Relaxed structures from a DFT study of a Ga vacancy near the interface of SiO2 on the polar faces of Al0.25Ga0.75N

They can include metastable forms and reference structures, such as a clean host or a free molecule. Learned potentials proposed many of the starting structures, and made any amorphous part.

A periodic cell (Al20Ga58H6N75O73Si33, charge +1, net moment 2 μB), relaxed in r2SCAN:
265
Lattice="11.4786 0 0 -0.4415 11.4701 0 0.8757 -0.6175 24.9292" pbc="T T T"
N 2.303 8.829 0.444
N 8.497 7.165 0.487
N 4.628 11.054 0.58
N 9.407 4.146 0.685
N 6.244 4.885 0.747
N 3.298 5.708 0.719
N 0.164 6.437 0.705
N 5.425 7.924 0.683
N 1.04 3.385 0.844
N 10.759 9.554 0.843
N 7.788 10.316 0.842
N 1.885 0.408 0.864
N 10.38 1.126 0.925
N 7.23 1.895 0.863
N 4.137 2.689 0.951
Ga 8.034 5.396 1.243
Ga 10.296 7.703 1.221
Ga 4.097 9.293 1.205
Ga 6.795 0.076 1.337
Ga 3.75 0.84 1.298
Ga 11.16 4.689 1.327
Ga 1.926 7.025 1.258
Ga 7.223 8.507 1.295
Al 1.058 10.059 1.27
Ga 9.018 2.381 1.397
Ga 2.791 3.967 1.421
Al 5.022 6.166 1.367
Al 9.491 10.849 1.423
Al 0.599 1.649 1.451
Ga 5.915 3.16 1.493
N 8.043 5.446 3.246
N 10.283 7.718 3.213
N 4.113 9.224 3.217
N 1.112 9.981 3.194
N 6.781 0.086 3.296
N 3.735 0.85 3.282
N 0.635 1.64 3.319
N 8.981 2.398 3.348
N 11.18 4.682 3.278
N 5.012 6.215 3.272
N 1.982 7.01 3.253
N 7.167 8.481 3.257
N 9.453 10.795 3.301
N 5.917 3.2 3.41
N 2.816 3.993 3.361
Al 5.426 7.984 3.849
Ga 10.794 9.506 3.839
Ga 1.96 0.325 3.867
Ga 10.334 1.121 3.921
Ga 4.129 2.648 3.937
Ga 1.041 3.43 3.939
Ga 9.404 4.202 3.907
Al 6.322 4.972 3.905
Al 3.27 5.744 3.9
Ga 0.178 6.473 3.851
Ga 8.523 7.22 3.872
Al 2.39 8.758 3.873
Ga 7.671 10.277 3.896
Ga 4.581 11.017 3.909
Ga 7.217 1.869 3.96
N 1.95 0.34 5.821
N 6.329 4.975 5.808
N 3.244 5.754 5.812
N 0.201 6.442 5.835
N 5.417 8.022 5.768
N 2.412 8.738 5.811
N 10.789 9.523 5.794
N 10.331 1.111 5.865
N 7.201 1.839 5.905
N 4.124 2.647 5.885
N 1.005 3.441 5.878
N 9.457 4.211 5.863
N 8.535 7.248 5.864
N 7.638 10.315 5.862
N 4.612 11.004 5.887
Ga 8.992 2.395 6.446
Ga 2.791 3.955 6.448
Al 11.196 4.693 6.44
Al 1.939 6.982 6.411
Ga 10.329 7.746 6.396
Ga 7.18 8.514 6.446
Al 4.149 9.254 6.447
Ga 1.069 10.035 6.447
Ga 9.444 10.78 6.438
Al 6.776 0.087 6.479
Ga 3.712 0.837 6.472
Ga 0.629 1.619 6.467
Ga 5.905 3.185 6.478
Ga 8.091 5.46 6.471
Ga 5.018 6.246 6.495
N 11.199 4.661 8.336
N 1.953 6.957 8.322
N 10.564 7.858 8.315
N 6.773 0.113 8.387
N 3.689 0.883 8.435
N 0.664 1.573 8.42
N 8.991 2.373 8.375
N 5.87 3.221 8.443
N 2.819 3.914 8.392
N 7.979 5.208 8.397
N 6.955 8.645 8.386
N 4.179 9.232 8.375
N 1.091 10.108 8.425
N 9.454 10.767 8.388
N 5.062 6.243 8.511
Al 4.121 2.667 8.943
Ga 2.378 8.759 8.931
Ga 10.33 1.101 8.982
Ga 7.218 1.915 9.03
Ga 1.05 3.379 9.042
Ga 9.465 4.135 9.036
Ga 3.276 5.672 9.041
Ga 0.166 6.422 8.964
Ga 7.69 10.316 9.031
Ga 4.572 11.044 9.036
Al 1.98 0.378 9.058
Ga 10.809 9.6 9.117
Al 6.268 4.935 9.173
Al 5.37 7.985 9.198
N 4.095 2.727 10.78
N 10.312 1.109 10.887
N 9.449 4.095 10.937
N 0.175 6.482 10.879
N 2.369 8.687 10.869
N 7.71 10.285 10.943
N 2.008 0.394 11.009
N 7.267 1.918 10.982
N 0.999 3.306 10.991
N 3.214 5.717 11.028
N 4.545 11.023 11.03
N 6.312 4.925 11.113
N 10.847 9.589 11.105
Al 1.896 6.953 11.219
N 5.341 8.073 11.17
N 8.561 7.233 11.361
Ga 6.802 0.119 11.537
Ga 3.818 1.006 11.535
Ga 11.21 4.664 11.542
Al 0.562 1.534 11.575
Al 9.035 2.357 11.571
Ga 5.821 3.068 11.597
Ga 1.205 10.066 11.62
Ga 9.443 10.834 11.592
Ga 2.758 3.885 11.664
Ga 8.153 5.346 11.685
Ga 7.189 8.57 11.735
Al 3.945 9.344 11.679
Ga 4.975 6.205 11.836
Ga 10.405 7.753 11.767
O 5.056 1.966 13.037
O 2.659 9.78 13.114
O 11.727 0.927 13.187
H 2.803 3.787 13.182
O 6.971 -0.015 13.307
O 9.341 2.131 13.259
O 11.369 5.156 13.27
H 10.637 7.87 13.287
O 8.669 5.171 13.401
O 7.478 8.941 13.501
O 4.99 6.015 13.651
O 9.097 11.033 13.753
Si 10.318 1.078 13.981
Si 7.494 10.44 14.078
Si 10.067 5.219 14.209
O 3.275 7.705 14.564
Si 5.19 2.279 14.652
Si 3.004 9.288 14.686
O 6.377 3.41 14.759
O 4.404 10.047 14.891
Si 4.125 6.367 14.97
O 3.718 2.741 15.133
O 10.058 6.562 15.147
O 10.161 4 15.249
O 2.971 5.25 15.251
O 10.642 1.454 15.512
O 5.577 1.024 15.575
O 6.909 10.515 15.592
O 1.151 3.242 15.702
Si 2.682 3.763 15.836
O 1.902 9.543 15.833
O 7.73 5.605 15.879
Si 5.35 10.926 15.872
Si 11.07 2.95 16.043
Si 7.106 4.087 16.058
O 5.016 6.615 16.339
Si 8.924 6.682 16.283
O 8.633 8.283 16.514
O 10.931 9.65 16.64
O 8.121 3.027 16.737
O 5.896 4.292 17.122
Si 0.973 9.39 17.177
O 4.833 10.56 17.346
O 2.986 3.787 17.398
Si 9.483 9.4 17.35
O 10.609 3.056 17.599
O 8.638 10.761 17.621
Si 5.569 5.785 17.663
O 9.452 6.182 17.731
O 1.077 7.927 17.91
Si 9.045 2.975 18.084
O 1.436 10.532 18.25
O 6.906 6.297 18.476
O 4.377 5.65 18.733
Si 3.127 4.613 18.76
O 9.883 8.914 18.848
Si 5.357 -0.464 18.904
O 8.845 1.597 18.879
Si 8.414 5.792 18.919
Si 8.468 0.038 18.951
O 1.815 5.534 18.976
O 6.894 -0.099 19.13
O 4.489 0.894 19.12
O 8.556 4.179 19.067
Si 1.375 7.061 19.279
Si 1.683 -0.371 19.776
O 3.395 3.437 19.821
O 4.441 9.723 19.791
O 2.1 1.179 19.973
O 2.596 7.808 20.025
Si 3.584 1.856 20.085
Si 9.95 9.845 20.188
O 11.186 10.876 20.192
O 8.889 6.512 20.279
O 11.564 6.888 20.264
O 8.65 10.784 20.263
Si 3.264 9.104 20.722
O 2.142 10.266 20.827
Si 10.177 7.128 21.051
O 10.037 8.72 21.327
O 4.341 1.893 21.509
O 5.801 -0.259 22.068
O 3.649 8.659 22.244
Si 5.258 1.152 22.588
O 10.103 6.449 22.554
O 5.354 4.169 23.235
O 1.556 7.307 23.24
O 6.157 8.628 23.152
O 11.488 4.268 23.285
O 2.757 4.692 23.342
O 6.457 1.924 23.372
O 10.202 1.904 23.382
O 8.788 4.1 23.385
O 7.402 6.241 23.394
O 1.56 0.875 23.493
O 4.685 6.598 23.536
Si 2.702 8.373 23.547
Ga 6.027 10.367 23.507
O 8.214 -0.571 23.565
O 8.739 8.316 23.574
O 10.35 10.337 23.623
O 4.146 0.634 23.734
Ga 7.026 3.706 23.719
Ga 1.196 5.566 23.671
Si 8.96 6.729 23.671
O 2.003 9.854 23.68
Si 10.216 3.451 23.792
Si 4.209 5.064 23.842
Si 6.155 7.227 23.83
Ga 11.293 0.584 23.867
Si 2.727 -0.063 24.029
Si 8.874 9.846 23.994
H 1.948 2.756 24.747
H 8.068 1.251 24.766
H 11.581 9.029 24.75
H 5.106 2.116 24.866

A periodic cell (Al20Ga58H6N75O73Si33, charge -1), relaxed in r2SCAN:
265
Lattice="11.4786 0 0 -0.4415 11.4701 0 0.8757 -0.6175 24.9292" pbc="T T T"
N 2.299 8.835 0.44
N 8.498 7.173 0.479
N 4.627 11.059 0.582
N 9.406 4.151 0.673
N 6.244 4.888 0.738
N 3.296 5.71 0.715
N 0.163 6.441 0.701
N 5.423 7.928 0.68
N 1.038 3.388 0.844
N 10.759 9.563 0.836
N 7.788 10.323 0.83
N 1.883 0.411 0.86
N 10.378 1.13 0.92
N 7.23 1.899 0.859
N 4.137 2.69 0.949
Ga 10.296 7.71 1.236
Ga 4.096 9.296 1.221
Ga 3.748 0.843 1.319
Ga 11.157 4.694 1.341
Ga 8.035 5.403 1.255
Ga 1.923 7.027 1.273
Ga 7.224 8.512 1.308
Al 1.055 10.062 1.288
Ga 6.796 0.081 1.355
Ga 9.017 2.389 1.409
Ga 2.79 3.968 1.432
Al 5.022 6.168 1.376
Al 9.489 10.853 1.435
Al 0.597 1.652 1.462
Ga 5.915 3.164 1.5
N 8.04 5.449 3.233
N 10.28 7.721 3.204
N 7.166 8.484 3.248
N 4.11 9.226 3.215
N 1.11 9.982 3.196
N 6.78 0.088 3.297
N 3.733 0.851 3.285
N 0.632 1.642 3.32
N 8.98 2.404 3.345
N 11.176 4.687 3.277
N 5.01 6.215 3.268
N 1.979 7.013 3.25
N 9.45 10.798 3.299
N 5.917 3.203 3.406
N 2.813 3.995 3.359
Ga 1.956 0.326 3.887
Ga 10.329 1.123 3.94
Ga 9.397 4.212 3.932
Al 6.326 4.976 3.924
Al 3.268 5.748 3.915
Ga 0.168 6.48 3.881
Ga 8.521 7.222 3.903
Al 5.43 7.984 3.866
Al 2.387 8.758 3.89
Ga 10.786 9.503 3.865
Ga 7.67 10.273 3.922
Ga 4.582 11.018 3.928
Ga 7.217 1.873 3.978
Ga 4.13 2.653 3.954
Ga 1.035 3.435 3.954
N 1.949 0.34 5.826
N 6.328 4.976 5.805
N 3.235 5.755 5.812
N 0.195 6.445 5.838
N 8.531 7.25 5.845
N 5.415 8.021 5.762
N 2.409 8.737 5.812
N 10.782 9.525 5.796
N 10.328 1.117 5.868
N 7.201 1.841 5.907
N 4.124 2.647 5.886
N 1.002 3.443 5.88
N 9.454 4.219 5.864
N 7.638 10.316 5.861
N 4.612 11.005 5.889
Al 1.927 6.98 6.436
Al 6.783 0.084 6.499
Ga 3.712 0.838 6.487
Ga 0.626 1.622 6.481
Ga 8.991 2.41 6.47
Ga 5.91 3.197 6.503
Ga 2.789 3.958 6.462
Al 11.189 4.701 6.459
Ga 5.022 6.247 6.504
Ga 10.306 7.75 6.485
Ga 7.186 8.503 6.521
Al 4.155 9.246 6.462
Ga 1.058 10.029 6.466
Ga 9.44 10.78 6.456
Ga 8.087 5.48 6.555
N 11.197 4.662 8.342
N 1.959 6.945 8.339
N 6.777 0.121 8.393
N 3.688 0.88 8.441
N 0.665 1.577 8.424
N 8.999 2.372 8.386
N 2.816 3.908 8.396
N 7.986 5.255 8.421
N 10.488 7.836 8.351
N 6.999 8.601 8.395
N 4.167 9.227 8.375
N 1.098 10.118 8.428
N 9.455 10.771 8.393
N 5.851 3.208 8.452
N 5.063 6.235 8.496
Al 4.119 2.666 8.948
Ga 2.375 8.754 8.916
Ga 10.325 1.099 8.981
Ga 7.222 1.918 9.026
Ga 1.036 3.392 9.042
Ga 9.418 4.19 9.024
Ga 3.292 5.672 9.032
Ga 0.104 6.462 8.954
Ga 7.681 10.242 9.005
Ga 4.585 11.031 9.025
Al 1.975 0.374 9.058
Al 6.328 4.949 9.138
Ga 10.792 9.527 9.072
Al 5.44 7.991 9.152
N 4.093 2.719 10.787
N 10.319 1.115 10.892
N 9.453 4.092 10.935
N 0.187 6.465 10.879
N 2.377 8.683 10.858
N 7.711 10.281 10.935
N 2.007 0.387 11.012
N 7.27 1.915 10.984
N 1.007 3.3 10.994
N 3.227 5.71 11.024
N 4.553 11.017 11.026
N 6.321 4.923 11.105
N 10.854 9.578 11.088
Al 1.904 6.945 11.167
N 5.363 8.067 11.155
N 8.602 7.226 11.362
Ga 6.816 0.109 11.525
Ga 3.82 0.992 11.511
Ga 11.208 4.662 11.518
Ga 9.452 10.821 11.511
Al 0.567 1.532 11.577
Al 9.036 2.367 11.569
Ga 5.832 3.078 11.574
Al 3.967 9.324 11.645
Ga 1.199 10.046 11.582
Ga 2.762 3.887 11.658
Ga 8.172 5.384 11.659
Ga 10.393 7.734 11.744
Ga 7.244 8.53 11.702
Ga 4.995 6.209 11.803
O 5.061 1.969 13.039
O 2.677 9.752 13.11
O 11.733 0.944 13.201
H 2.797 3.79 13.18
H 10.805 7.889 13.242
O 6.972 0 13.308
O 9.339 2.131 13.264
O 11.336 5.115 13.269
O 8.627 5.083 13.407
O 7.462 8.95 13.491
O 4.976 6.036 13.641
O 9.097 11.033 13.795
Si 10.312 1.069 13.974
Si 7.499 10.445 14.061
Si 10.029 5.189 14.187
Si 5.187 2.268 14.642
O 3.259 7.7 14.638
Si 3.003 9.285 14.675
O 6.36 3.41 14.779
O 4.396 10.046 14.907
Si 4.129 6.362 14.967
O 3.714 2.717 15.144
O 10.011 6.562 15.101
O 10.156 4.026 15.296
O 2.984 5.237 15.264
O 10.635 1.46 15.512
O 5.579 1.024 15.586
O 6.912 10.511 15.586
O 1.15 3.24 15.712
Si 2.685 3.75 15.83
O 1.888 9.564 15.82
O 7.707 5.6 15.897
Si 5.36 10.924 15.862
Si 11.067 2.948 16.04
Si 7.099 4.075 16.066
O 5.027 6.592 16.344
Si 8.909 6.68 16.259
O 8.619 8.28 16.514
O 10.917 9.657 16.642
O 8.122 3.017 16.743
O 5.908 4.271 17.157
Si 0.966 9.4 17.158
Si 9.466 9.4 17.343
O 4.857 10.558 17.348
O 2.988 3.772 17.399
O 10.617 3.037 17.609
O 8.62 10.76 17.629
Si 5.575 5.772 17.666
O 9.451 6.186 17.711
O 1.071 7.938 17.902
Si 9.052 2.969 18.082
O 1.431 10.539 18.238
O 6.907 6.293 18.488
O 4.379 5.641 18.738
Si 3.125 4.609 18.75
O 9.868 8.914 18.842
Si 5.354 -0.459 18.898
O 8.843 1.597 18.89
Si 8.422 5.794 18.905
Si 8.459 0.04 18.959
O 1.815 5.538 18.955
O 4.477 0.897 19.102
O 8.571 4.182 19.062
O 6.885 -0.084 19.155
Si 1.375 7.064 19.263
Si 1.676 -0.373 19.764
O 3.378 3.437 19.823
O 4.431 9.732 19.791
O 2.099 1.174 19.975
O 2.601 7.805 20.008
Si 3.581 1.856 20.078
Si 9.945 9.844 20.179
O 11.174 10.884 20.169
O 8.9 6.515 20.264
O 11.569 6.886 20.255
O 8.643 10.779 20.267
Si 3.258 9.1 20.719
O 2.123 10.251 20.814
Si 10.183 7.127 21.047
O 10.054 8.722 21.315
O 4.355 1.888 21.49
O 5.792 -0.268 22.08
O 3.643 8.65 22.235
O 10.097 6.454 22.547
Si 5.259 1.151 22.587
O 5.352 4.172 23.23
O 1.555 7.312 23.234
O 6.152 8.632 23.15
O 11.481 4.284 23.27
O 2.759 4.702 23.331
O 6.461 1.928 23.354
O 10.218 1.915 23.361
O 8.784 4.092 23.365
O 7.404 6.253 23.389
O 8.211 -0.567 23.548
O 1.559 0.874 23.482
O 4.688 6.599 23.53
Ga 6.024 10.369 23.529
O 8.744 8.33 23.553
Si 2.701 8.377 23.552
O 10.345 10.351 23.599
O 4.137 0.655 23.725
Ga 7.025 3.71 23.728
Ga 1.197 5.57 23.683
Si 8.96 6.744 23.673
O 2.014 9.864 23.659
Si 10.215 3.458 23.788
Si 4.209 5.067 23.846
Si 6.154 7.233 23.836
Ga 11.292 0.592 23.877
Si 2.725 -0.056 24.032
Si 8.874 9.857 23.99
H 1.944 2.758 24.748
H 11.582 9.036 24.745
H 8.069 1.251 24.763
H 5.097 2.114 24.865

A periodic cell (Al20Ga58H6N75O73Si33, charge -2, net moment 1 μB), relaxed in r2SCAN:
265
Lattice="11.4786 0 0 -0.4415 11.4701 0 0.8757 -0.6175 24.9292" pbc="T T T"
N 2.293 8.836 0.433
N 8.493 7.176 0.478
N 4.621 11.058 0.579
N 9.4 4.152 0.663
N 6.241 4.888 0.731
N 3.293 5.709 0.707
N 0.158 6.441 0.693
N 5.419 7.928 0.676
N 1.033 3.386 0.837
N 10.753 9.563 0.829
N 7.782 10.324 0.82
N 1.875 0.409 0.854
N 10.372 1.131 0.913
N 7.224 1.898 0.854
N 4.132 2.69 0.945
Ga 10.292 7.71 1.241
Ga 4.091 9.294 1.227
Ga 3.742 0.843 1.322
Ga 11.151 4.692 1.34
Ga 8.031 5.404 1.261
Ga 1.918 7.025 1.274
Ga 7.219 8.513 1.315
Al 1.048 10.06 1.292
Ga 6.792 0.082 1.361
Ga 9.01 2.39 1.41
Ga 2.785 3.967 1.432
Al 5.018 6.167 1.377
Al 9.481 10.852 1.435
Al 0.59 1.651 1.462
Ga 5.911 3.165 1.502
N 8.034 5.448 3.227
N 1.974 7.01 3.242
N 10.273 7.718 3.2
N 7.158 8.483 3.244
N 4.104 9.224 3.212
N 1.103 9.98 3.191
N 6.773 0.087 3.295
N 3.726 0.85 3.281
N 0.625 1.64 3.314
N 8.973 2.404 3.339
N 11.169 4.685 3.268
N 5.005 6.214 3.264
N 9.44 10.796 3.292
N 5.911 3.204 3.402
N 2.807 3.995 3.354
Ga 1.948 0.324 3.89
Ga 10.32 1.12 3.942
Ga 9.389 4.212 3.94
Al 6.323 4.976 3.933
Al 3.263 5.747 3.918
Ga 0.16 6.477 3.888
Ga 8.513 7.22 3.919
Al 5.426 7.983 3.876
Al 2.379 8.754 3.893
Ga 10.775 9.5 3.869
Ga 7.661 10.269 3.934
Ga 4.575 11.016 3.932
Ga 7.211 1.873 3.983
Ga 4.126 2.653 3.957
Ga 1.027 3.435 3.954
N 1.942 0.338 5.822
N 6.323 4.975 5.805
N 3.229 5.751 5.809
N 0.193 6.436 5.829
N 8.523 7.246 5.84
N 5.408 8.021 5.761
N 2.399 8.731 5.808
N 10.77 9.523 5.788
N 10.319 1.115 5.862
N 7.192 1.842 5.905
N 4.118 2.645 5.883
N 0.998 3.439 5.874
N 9.45 4.215 5.86
N 7.626 10.314 5.862
N 4.602 11.003 5.886
Al 1.918 6.971 6.444
Al 6.776 0.083 6.504
Ga 3.704 0.837 6.489
Ga 0.615 1.62 6.476
Ga 8.984 2.413 6.477
Ga 5.907 3.203 6.512
Ga 2.783 3.955 6.462
Al 11.18 4.697 6.46
Ga 5.022 6.248 6.506
Ga 10.294 7.742 6.505
Al 4.147 9.241 6.465
Ga 1.043 10.023 6.464
Ga 9.426 10.775 6.457
Ga 8.087 5.484 6.603
Ga 7.187 8.492 6.573
N 11.191 4.649 8.34
N 1.958 6.929 8.346
N 10.445 7.809 8.35
N 6.759 0.139 8.389
N 3.673 0.879 8.441
N 0.653 1.578 8.415
N 8.997 2.354 8.386
N 2.808 3.902 8.394
N 7.997 5.267 8.445
N 7.005 8.59 8.427
N 4.132 9.228 8.369
N 1.074 10.122 8.418
N 9.438 10.767 8.389
N 5.828 3.208 8.455
N 5.063 6.236 8.491
Al 4.109 2.663 8.947
Ga 0.074 6.466 8.931
Ga 2.352 8.754 8.893
Al 1.956 0.369 9.03
Ga 10.311 1.088 8.965
Ga 7.211 1.925 9.015
Ga 1.025 3.393 9.034
Ga 9.392 4.186 9.009
Ga 3.299 5.67 9.018
Ga 10.762 9.492 9.025
Ga 7.65 10.23 8.985
Ga 4.578 11.022 9.008
Al 6.352 4.955 9.114
Al 5.444 8.01 9.121
N 4.076 2.71 10.792
N 2.353 8.684 10.844
N 10.311 1.11 10.883
N 9.446 4.081 10.939
N 0.166 6.463 10.87
N 7.686 10.292 10.928
N 1.98 0.379 10.991
N 7.26 1.916 10.979
N 0.999 3.297 10.99
N 3.219 5.705 11.019
N 4.538 11.011 11.02
N 6.307 4.918 11.106
Al 1.889 6.937 11.113
N 10.825 9.565 11.055
N 5.334 8.07 11.155
N 8.558 7.229 11.391
Ga 6.796 0.119 11.522
Ga 3.79 0.971 11.457
Ga 11.199 4.662 11.509
Ga 1.158 10.036 11.507
Ga 9.435 10.813 11.454
Al 0.551 1.533 11.566
Al 9.027 2.356 11.558
Ga 5.82 3.076 11.569
Ga 8.153 5.347 11.648
Al 3.941 9.319 11.645
Ga 2.749 3.887 11.658
Ga 10.404 7.74 11.737
Ga 7.187 8.563 11.687
Ga 4.984 6.21 11.791
O 5.101 2.003 13.052
O 2.726 9.709 13.116
O 11.727 0.959 13.196
H 2.789 3.794 13.182
H 10.704 7.878 13.247
O 6.963 -0.017 13.307
O 9.321 2.124 13.261
O 11.356 5.099 13.268
O 8.647 5.165 13.404
O 7.472 8.944 13.479
O 4.98 6.052 13.639
O 9.095 11.034 13.819
Si 10.304 1.068 13.966
Si 7.508 10.44 14.052
Si 10.051 5.204 14.183
Si 5.222 2.284 14.648
O 3.292 7.707 14.724
Si 3.028 9.287 14.687
O 6.388 3.432 14.808
O 4.401 10.073 14.945
Si 4.159 6.36 14.982
O 10.059 6.553 15.139
O 3.744 2.715 15.162
O 10.157 4.021 15.281
O 3.012 5.236 15.281
O 10.642 1.464 15.506
O 5.624 1.044 15.6
O 6.934 10.504 15.586
O 1.167 3.244 15.705
Si 2.704 3.747 15.83
O 1.887 9.578 15.812
O 7.749 5.587 15.934
Si 5.393 10.941 15.871
Si 11.08 2.952 16.022
Si 7.135 4.066 16.098
Si 8.95 6.672 16.283
O 5.078 6.563 16.354
O 8.639 8.27 16.532
O 10.921 9.673 16.656
O 8.152 2.997 16.767
O 5.954 4.252 17.203
Si 0.976 9.412 17.151
O 2.997 3.768 17.405
Si 9.473 9.4 17.356
O 4.914 10.581 17.37
O 10.65 3.045 17.601
Si 5.61 5.759 17.686
O 9.487 6.191 17.741
O 8.613 10.751 17.653
O 1.078 7.952 17.905
Si 9.095 2.964 18.095
O 1.447 10.55 18.233
O 6.936 6.285 18.517
Si 3.141 4.614 18.749
O 4.4 5.64 18.745
Si 5.383 -0.439 18.916
O 8.903 1.593 18.912
O 1.836 5.553 18.948
Si 8.454 5.789 18.926
O 9.88 8.913 18.854
Si 8.481 0.045 18.985
O 4.488 0.908 19.108
O 8.612 4.176 19.076
O 6.906 -0.041 19.202
Si 1.392 7.076 19.262
Si 1.692 -0.364 19.758
O 3.385 3.448 19.831
O 4.457 9.745 19.799
O 2.106 1.186 19.968
O 2.62 7.822 19.999
Si 3.588 1.866 20.081
Si 9.968 9.843 20.19
O 11.192 10.888 20.165
O 8.927 6.511 20.287
O 11.594 6.885 20.263
O 8.662 10.773 20.288
Si 3.277 9.113 20.721
O 2.144 10.266 20.807
Si 10.212 7.127 21.063
O 10.092 8.722 21.324
O 4.356 1.893 21.494
O 5.782 -0.271 22.086
O 3.648 8.654 22.236
Si 5.255 1.151 22.593
O 10.115 6.459 22.564
O 6.154 8.631 23.145
O 5.351 4.171 23.222
O 1.559 7.311 23.221
O 10.218 1.917 23.346
O 8.78 4.087 23.349
O 11.481 4.281 23.26
O 2.759 4.706 23.32
O 6.459 1.928 23.353
O 7.409 6.257 23.385
O 8.203 -0.567 23.536
O 1.553 0.872 23.471
O 4.691 6.597 23.522
O 8.746 8.335 23.539
Ga 6.017 10.367 23.537
Si 2.7 8.379 23.552
O 2.011 9.866 23.644
O 10.336 10.358 23.585
O 4.128 0.66 23.724
Ga 7.023 3.711 23.731
Ga 1.194 5.57 23.683
Si 8.963 6.751 23.677
Si 10.212 3.459 23.781
Si 4.208 5.067 23.842
Si 6.155 7.233 23.835
Ga 11.287 0.595 23.877
Si 2.718 -0.056 24.029
Si 8.868 9.861 23.985
H 1.941 2.756 24.741
H 11.577 9.035 24.738
H 8.062 1.25 24.759
H 5.093 2.114 24.862
